Computed values

Calculations on FrLiMgTe2 [I-4m2] with PET-MAD-S 1.6 (machine-learned potential) yield an elastic tensor component C44 of 12.30 GPa, a VRH Poisson's ratio of 0.210, an isotropic aggregate V_P of 2.762 km s⁻¹, a polycrystalline shear wave velocity of 1.674 km s⁻¹ and a Debye temperature from elastic wave velocities of 168.8 K.
Calculations on IrCo₅Ni [I4mm] with MACE-MPA-0 (machine-learned potential) yield an elastic tensor component C44 of 140.3 GPa, a VRH Poisson's ratio of 0.286, an isotropic aggregate V_P of 5.675 km s⁻¹, a polycrystalline shear wave velocity of 3.109 km s⁻¹ and a Debye temperature from elastic wave velocities of 456.0 K.
Calculations on Ag₂ZnSiTe₄ [I4̄] with PET-OMat-S (machine-learned potential) yield an elastic tensor component C44 of 21.88 GPa and a VRH Poisson's ratio of 0.330.
With PET-OMat-S+D3(BJ) (machine-learned potential), we obtain for Ga₂GeTe [I4̄2d] an elastic tensor component C44 of 36.07 GPa, a VRH Poisson's ratio of 0.265, an isotropic aggregate V_P of 4.030 km s⁻¹, a polycrystalline shear wave velocity of 2.278 km s⁻¹ and a Debye temperature from elastic wave velocities of 252.4 K.